{"formula": "KSrCl3", "sg": "R3c", "xc": "r2SCAN+rVV10", "calculated least direct gap [eV]": 5.92}